Computed values

At the PBEsol ΔSCF on r2SCAN+rVV10 geometries level, an O atom (in C4H10GaO3; bonded to O and C) of the adsorbed product of the step O-GaEt2* + O3 → O-GaEt(OOOEt)* (earlier: GaEt3 binds at O-H and loses Et as C2H6) on α-cristobalite SiO2(101) with 4.9 single silanols per nm² (coverage 0.61 per nm²) (remark: its lab check passed, but had no case like this; the product may have lower forms) shows an O 1s core ionization energy (relative to the vacuum level of the surface with no adsorbate, calibrated using one experimental peak) of 538.73 eV and a XPS chemical shift of O 1s from the substrate component of 0.79 eV.
According to ωB97M-V//r2SCAN+rVV10, the etch reaction SnF4(s) + 2 Hacnac(g) → SnF2(acnac)2(g) + 2 HF(g) (acnac = 4-iminopent-2-en-2-olate) of SnF4 (bulk) (I4/mmm) (remark: only r2SCAN+rVV10 has a lab check's verdict) has a ΔE_rxn per atom removed (overall reaction) of 0.84 eV.
At the RPBE level, substitutional Ge on the Al site at the Σ3 (111)[1-10] symmetric tilt grain boundary of CsCl-type NiAl (area per solute atom of 0.57 nm²) (remark: not checked against measurements) shows an E_seg at the most stable segregation site, relative to a substitutional site in bulk NiAl (negative if bound) of -0.31 eV.
At the rev-vdW-DF2 level, an ordered monolayer of the thiol C6H5F9S (R-SH → RS* + H*, R = 1H,1H,2H,2H-perfluorohexyl, H* on a surface anion) on bare TiO2(110) in the rutile structure (Γ = 2.61 molecules nm⁻², 1/cell) (remark: this kind of calculation missed its lab check; sensitive to the slab's thickness; such changes were mostly too negative) shows a WF shift vs. uncoated substrate (flat-band vacuum-level step) of 0.15 eV.